Q: What does ωB97M-V//ωB97X-D3(BJ) give for gaseous WOF4 (name: tetrafluorooxotungsten)?
A: The W 5d AO contribution to the excess-electron MO (optimized anion) is 71 %, the F 2p AO contribution to the excess-electron MO (optimized anion) is 23 %, the contribution from outside the free atoms' occupied shells to the extra electron's orbital in the optimised anion is 6 % and the rms radius of the anion orbital holding the extra electron after geometry relaxation is 1.3 angstrom.

Q: What does ωB97M-V//ωB97X-D3(BJ) give for gaseous WO2H (name: hydridodioxotungsten) (remark: a ground state's spin is unsure; spin-contaminated)?
A: The W 5d AO contribution to the excess-electron MO (optimized anion) is 67 %, the W 6s AO contribution to the excess-electron MO (optimized anion) is 25 %, the O 2p AO contribution to the excess-electron MO (optimized anion) is 6 % and the rms radius of the anion orbital holding the extra electron after geometry relaxation is 1.5 angstrom.

Task: estimate the ωB97M-V//ωB97X-D3(BJ) result for gaseous W(CF3)F5 (name: pentafluoro(trifluoromethyl)tungsten).
Answer: W 5d AO contribution to the excess-electron MO (optimized anion) 69 %, F 2p AO contribution to the excess-electron MO (optimized anion) 25 %, contribution from outside the free atoms' occupied shells to the extra electron's orbital in the optimised anion 6 % and rms radius of the anion orbital holding the extra electron after geometry relaxation 1.4 angstrom

Task: estimate the ωB97M-V//ωB97X-D3(BJ) result for gaseous W(iPr)Cl5 (name: pentachloro(isopropyl)tungsten).
Answer: W 5d AO contribution to the excess-electron MO (optimized anion) 65 %, Cl 3p AO contribution to the excess-electron MO (optimized anion) 31 %, contribution from outside the free atoms' occupied shells to the extra electron's orbital in the optimised anion 4 % and rms radius of the anion orbital holding the extra electron after geometry relaxation 1.8 angstrom

Task: estimate the ωB97M-V//ωB97X-D3(BJ) result for gaseous WF3(OH) (name: trifluoro(hydroxo)tungsten).
Answer: W 5d AO contribution to the excess-electron MO (optimized anion) 80 %, F 2p AO contribution to the excess-electron MO (optimized anion) 14 % and rms radius of the anion orbital holding the extra electron after geometry relaxation 1.3 angstrom

Q: What does ωB97M-V//ωB97X-D3(BJ) give for gaseous WH2Cl (name: chlorodihydridotungsten)?
A: The W 5d AO contribution to the excess-electron MO (optimized anion) is 82 %, the H 1s AO contribution to the excess-electron MO (optimized anion) is 6 %, the Cl 3p AO contribution to the excess-electron MO (optimized anion) is 5 % and the rms radius of the anion orbital holding the extra electron after geometry relaxation is 1.5 angstrom.

Q: What does ωB97M-V//ωB97X-D3(BJ) give for gaseous WBr4 (name: tungsten tetrabromide)?
A: The W 5d AO contribution to the excess-electron MO (optimized anion) is 69 %, the Br 4p AO contribution to the excess-electron MO (optimized anion) is 26 % and the rms radius of the anion orbital holding the extra electron after geometry relaxation is 1.8 angstrom.

Task: estimate the ωB97M-V//ωB97X-D3(BJ) result for gaseous WO2Br (name: bromodioxotungsten).
Answer: W 5d AO contribution to the excess-electron MO (optimized anion) 62 %, W 6s AO contribution to the excess-electron MO (optimized anion) 33 %, O 2p AO contribution to the excess-electron MO (optimized anion) 4 % and rms radius of the anion orbital holding the extra electron after geometry relaxation 1.6 angstrom